{"formula": "MgPd3PbSe2", "sg": "R-3m", "xc": "DFT (r2SCAN)", "net spin moment [Bohr magnetons per atom]": 0.00}
{"formula": "KMgHF2", "sg": "Pmma", "xc": "r2SCAN+rVV10", "net spin moment [Bohr magnetons per atom]": 0.00}
{"formula": "BaTiOF4", "sg": "Pbcm", "xc": "DFT (r2SCAN)", "net spin moment [Bohr magnetons per atom]": 0.00}
{"formula": "Li4CrO5", "sg": "C2/c", "xc": "DFT (r2SCAN)", "net spin moment [Bohr magnetons per atom]": 0.00}
{"formula": "ordered Hg0.25Cd0.75Te", "sg": "I-42m", "xc": "DFT (r2SCAN)", "net spin moment [Bohr magnetons per atom]": 0.00}
{"formula": "Sc3Hg3CN", "sg": "P3m1", "xc": "r2SCAN+rVV10", "net spin moment [Bohr magnetons per atom]": 0.00}
{"formula": "KBi", "sg": "P21/c", "xc": "r2SCAN+rVV10", "net spin moment [Bohr magnetons per atom]": 0.00}
{"formula": "NaYGeO4", "sg": "Pnma", "xc": "DFT (r2SCAN)", "net spin moment [Bohr magnetons per atom]": 0.00}